formula	symmetry	system	method	remark	result
monoclinic Ni3PtGeSi3	Pm, #6	-	SevenNet-l3i5 (machine-learned potential)	-	atomic volume 13 Å^3/atom
W4S5Se3	P3m1	-	GLLB-SC	-	computed minimum direct band gap 1.503 eV
monoclinic AlGaIn2O6	Cm, #8	+2.4% strain along the [100] axis, no transverse cell relaxation	DFT (PBE)	-	energy relative to the unstrained structure 3.416 meV per atom; applied uniaxial stress (σ > 0 for tension) 4.056 GPa
2H-WSSe	P63mc, #186	strained +1.8% in shear between [0001] and [11-20]	PBE+D3(BJ)	-	frequency of the lowest Γ-point optical mode (negative values denote imaginary frequencies) 27.11 cm-1; average electronic part of the relative permittivity 12.46; n_avg (long-wavelength limit, mean over directions) 3.530
Li2Sn2C3	R3m	-	DFT (PBEsol)	-	electronic DOS in a window of about ±0.2 eV centered on the Fermi energy 0.326 states/eV per atom
monoclinic Ni4CoNb3Si4	Pm, #6	-	DFT (PBEsol)	-	atomic volume 13 Å^3/atom
tetragonal Ba4KSb3O	I4/mcm, #140	under biaxial strain of -0.75% in the (010) plane	DFT (PBE)	-	energy relative to the unstrained structure 0.680 meV per atom; avg. in-plane stress (+ = tension) -0.389 GPa
Rb2Mn3SnF12	R-3m	-	DFT (r2SCAN)	-	magnetic moment 0.3 μB per atom
InGaAs2	P3m1	on the lattice of InGaSb2	DFT (PBE)	-	GH 20.64 GPa; E_Hill 41.57 GPa; c11 42.92 GPa; c12 1.46 GPa; c13 -2.25 GPa; c33 46.79 GPa
rhombohedral SnMg2GeO6	R3, #146	-	DFT (PBE)	-	computed energy band gap 3.0 eV
monoclinic Ti6CN5	C2/m, #12	under biaxial strain of +2.25% in the (100) plane	GFN1-xTB (tight binding)	-	atomic volume 10 Å^3/atom
tetragonal Pd2LaP2	I4/mmm, #139	-	DFT (PBE)	without LO-TO splitting	ω_max(Γ) 372 cm-1